Computed values

Q: What does MACE-MPA-0 (machine-learned potential) give for TaNb<sub>3</sub>Ru<sub>4</sub> intermetallic in I4/mmm, No. 139?
A: The formation energy is -0.23 eV per atom.

Q: What does OFR2 give for NbMoCuAl<sub>3</sub> intermetallic in P6<sub>3</sub>mc, No. 186 (remark: doubtful: it includes the strain energy of another functional's geometry)?
A: The formation energy is -0.34 eV per atom.

Task: estimate the LAK result for the titanium palladium silicide TiPdSi in P-62m, No. 189 (remark: doubtful: it includes the strain energy of another functional's geometry).
Answer: formation energy -0.70 eV per atom

Q: What does GGA-PBEsol give for Sc<sub>5</sub>Ir<sub>4</sub>In intermetallic in P4/mmm, No. 123?
A: The formation energy is -0.91 eV per atom.